Simulation summary

Calculations on AlHMe2 adsorbed on α-quartz SiO2(0001) with 9.7 geminal silanols per nm² (adsorbed as the whole molecule, 0.70 per square nanometre) with ωB97M-V//r²SCAN+rVV10 (remark: the same calculation in r2SCAN+rVV10 missed its lab check; counts from the monomer, though the vapour can be largely dimers) yield a binding energy to the surface (negative if bound) of -1.11 eV.